Computed values

Compound & Symmetry & Functional & Result \\
\hline
orthorhombic CaLaPt2In4 & Amm2 & r²SCAN & elastic constant (C44) 24.1 GPa; elastic constant (C55) 37.4 GPa; elastic constant (C66) 64.4 GPa \\
tetragonal SrMg2Al2 & I4/mmm & r²SCAN & elastic constant (C11) 60.1 GPa; elastic constant (C12) 26.7 GPa; elastic constant (C13) 34.0 GPa; elastic constant (C33) 67.1 GPa; elastic constant (C44) 32.3 GPa; elastic constant (C66) 29.7 GPa \\
tetragonal Ca2Pt3AgZn4 & P-4m2 & r²SCAN & elastic constant (C11) 115 GPa; elastic constant (C12) 74.0 GPa; elastic constant (C13) 95.7 GPa; elastic constant (C33) 142 GPa; elastic constant (C44) 27.7 GPa; elastic constant (C66) 27.8 GPa \\
triclinic Ba4Pt3O9 & P1 & r²SCAN & elastic constant (C44) 41.1 GPa; elastic constant (C55) 38.7 GPa; elastic constant (C66) 30.8 GPa; elastic constant (C14) 1.3 GPa; elastic constant (C15) -0.3 GPa; elastic constant (C16) 0.7 GPa \\